formula & system & functional & nearest-neighbour distance dNN of Re (neighbour: O), charge 0 [Å] & off-center distance of the Re dopant, charge state 0 [Å] & nearest-neighbour distance dNN of Re (neighbour: O), charge -1 [Å] & off-center distance of the Re dopant, charge state -1 [Å] & nearest-neighbour distance dNN of Re (neighbour: O), charge -2 [Å] & off-center distance of the Re dopant, charge state -2 [Å] \\
\hline
B-Ta2O5 & Re_{Ta} & r²SCAN & 1.82 & 0.10 & 1.92 & 0.12 & 1.96 & 0.27 \\